Crystal & Symmetry & Case & Functional & Remark & top zone-centre optical mode [cm-1] \\
\hline
CuPt-ordered In$_{0.5}$Ga$_{0.5}$Sb & R3m & +2.4% (0001) biaxial strain & PBE & without LO-TO splitting & 189 \\
tetragonal Te$_2$MoO$_9$ & P4/mmm & - & PET-MAD-S 1.6 (machine-learned potential) & without LO-TO splitting & 930 \\
tetragonal AlGa$_2$P$_2$As & I$\bar{4}$m2 & - & PBE & without LO-TO splitting & 423 \\
hexagonal ordered Mg$_{0.5}$Zn$_{0.5}$ & P$\bar{6}$m2 & +1.5% biaxial strain in (0001), no Poisson relaxation & LDA & without LO-TO splitting & 260 \\
stannite Cu$_2$CdSnSe$_4$ & - & -2.4% (001) biaxial strain & PBEsol & without LO-TO splitting & 230 \\
tetragonal Ru-Al compound RuAl$_2$ & I4/mmm & +0.5% (001) biaxial strain & optB88-vdW & without LO-TO splitting & 440 \\
tetragonal Rh-Pt-Cu compound RhPtCu$_2$ & P4/mmm & - & PBEsol & without LO-TO splitting & 242 \\
tetragonal ordered Li$_{0.8}$Na$_{0.2}$F & I4/mmm & - & SevenNet-l3i5 (machine-learned potential) & without LO-TO splitting & 522 \\